Calculations on Li6AsPO8 (Pm) with PBE yield a ΔH_mix relative to Li3PO4 (Pmn21) and Li3AsO4 (Pmn21) of 2.287 meV atom⁻¹.